crystal & symmetry & method & median energy of the optical transitions [eV] \\
\hline
Y$_6$ScInN$_8$ & P2/m, No. 10 & DFT-r2SCAN & 5.276 \\
Ni2In-type SrF2 & P63/mmc & AM05 & 12.99 \\